When the (11-20) surface of InBP2 [R3m] (5.4 Å film) is calculated with DFT-r2SCAN, the density of states within about 0.2 eV of the Fermi level is 0.240 states/eV per atom.